Computed values

* alpha-Al2O3 (R-3c), interstitial Ir, charge 0, spin 1/2, about C1 symmetry, nucleus: Ir with 5 O at 2.01 to 2.48 Å and 1 Al at 2.18 Å, part of the defect and with the most spin: DD-PBE0 on HSE06 geometries (remark: transition-metal guests' couplings missed their lab check; this charge is never the stable one; much of the isotropic part may be the PAW potential's error; the PAW potential made test molecules' isotropic parts too large; the orbital term is left out, and may be large; the isotropic part lacks core polarization) isotropic ¹⁹³Ir hyperfine coupling a -229 MHz